DFT results

formula, space group, system, method, remark, result
cubic SrTiO₃, Pm3̄m, interstitial P, DD-RSH-CAM, this charge state isn't settled, "closest phosphorus–oxygen distance, charge state +5 1.51 Å; closest phosphorus–oxygen distance, charge state +3 1.60 Å; closest phosphorus–oxygen distance, charge state -1 1.66 Å"
AlCl₃F(ads) → AlCl₃(ads) + F(ads) on Al-terminated γ-TiAl(110), -, -, RPBE//rev-vdW-DF2, this method puts whole depositions too far uphill, reaction energy for separately adsorbed reactants and products -0.02 eV
Pb(C5H7O2)2(cr), -, "molecular solid, P21/c, 4 f.u. per primitive cell", PBE0-D4//rev-vdW-DF2, "the same calculation in rev-vdW-DF2 missed its lab check on differences between like compounds; melting and decomposition are ignored; this method overstates metal-organics' vapor pressures, on average over tenfold", log10 of the 25 °C saturation vapor pressure in Pa -2.9; log10 of the 100 °C saturation vapor pressure in Pa 1.2; log10 of the 150 °C saturation vapor pressure in Pa 3.1; log10 of the 200 °C saturation vapor pressure in Pa 4.5; sublimation point at 1 Torr 397 K
gaseous W(PF3)3⁻, -, "doublet, anion of: tris(trifluorophosphine)tungsten", ωB97X-D3(BJ), -, q_Hirshfeld(W) -0.27 e; Hirshfeld charge on each trifluorophosphine ligand -0.24 e; Hirshfeld spin population on the W atom 0.92; Hirshfeld spin population on each trifluorophosphine ligand 0.03
AlH2Cl adsorbed on Al/Ni-terminated NiAl(110), -, -, detailed balance with unit sticking on optB88-vdW//rev-vdW-DF2, the same calculation in rev-vdW-DF2 missed its lab check on binding energies, log10 of the thermal desorption rate constant k_des in s⁻¹ at 200 °C -2.4; log10 of the thermal desorption rate constant k_des in s⁻¹ at 300 °C 0.9; log10 of the thermal desorption rate constant k_des in s⁻¹ at 400 °C 3.2
MoCl₅ adsorbate on Mo(110), -, -, optB88-vdW//rev-vdW-DF2, "the same calculation in rev-vdW-DF2 missed its lab check on binding energies; some starts fell apart, so it may be short-lived", Gibbs free energy change on adsorption (harmonic) at 200 °C and 10 Pa -4.74 eV; Gibbs free energy change on adsorption (harmonic) at 300 °C and 10 Pa -4.45 eV; Gibbs free energy change on adsorption (harmonic) at 400 °C and 10 Pa -4.17 eV
clean TiN (100) facet, -, "MoOF4 adsorbed on a full inhibitor layer of bis(dimethylamino)dimethylsilane (bound by SiMe2(NMe2)2 → SiC4H12N* + C2H6N*; 1.1 per nm²), less one molecule per cell,, 1.78 nm² supercell", r2SCAN+rVV10, its electronic state is in doubt, minimum F(molecule)–Ti(surface) distance 2.00 Å; minimum Mo(molecule)–N(surface) distance 2.09 Å; height of the precursor Mo atom above the topmost heavy atom of the undisturbed layer -0.9 Å; q_Bader of the adsorbed molecule -1.56 e
amorphous Al2O3 with 7.2 OH per nm², -, "H2 adsorbed on a full inhibitor layer of methanethiol (bound by MeSH + OH* → CH3S* + H2O; 4.5 per nm²), 1.11 nm² cell", HSE06-D3(BJ)//r2SCAN+rVV10, r2SCAN+rVV10 missed its lab check on layers' densities and losses; one patch of a glass that a learned potential made; the slab has a lower form, "adsorption energy of the intact molecule, negative when bound -0.12 eV"